DFT results

Within hybrid DFT (HSE06), the Ti_Hf–V_O center in m-hafnium oxide (charge -2, spin 1, on the O site with 4 Hf at a mean 2.20 Å, about C1 symmetry, nucleus: Hf with 6 O at 2.05 to 2.26 Å, 3.25 Å from the atom with the most spin) (remark: hardly checked against measurements for such a metal; the isotropic part lacks core polarization) is found to have a ¹⁷⁷Hf A-tensor eigenvalue of smallest magnitude of -6.44 MHz, a ¹⁷⁷Hf principal hyperfine coupling constant (middle by magnitude) of -8.93 MHz and a hafnium-177 hyperfine interaction tensor eigenvalue farthest from zero of -9.10 MHz.